Calculated properties

compound & case & functional & remark & +2/0 CTL relative to the GaAs VBM [eV] & +1/0 CTL relative to the GaAs VBM [eV] \\
\hline
As vacancy–H complex in the interface region of Al$_2$O$_3$ on the As-terminated (001) surface of GaAs & distance from interface 1 0.7 Å, within GaAs, upper (001) face ending in As and adjoining Al$_2$O$_3$ & DFT-HSE06 & one site in one model; one charge is only metastable; its depth differs with its charge; this method missed its lab check & -0.25 & -1.12 \\